Task: estimate the PBEsol result for CdZn3Te4 [R3m] (+3% uniaxial strain along [11-20]).
Answer: strain energy E_s 4.391 meV atom⁻¹ and stress along the uniaxial loading direction (positive for tension) 1.577 GPa

Q: What does SG4 give for KInH2 [Cmcm]?
A: The Debye characteristic temperature from elastic data is 211.8 K.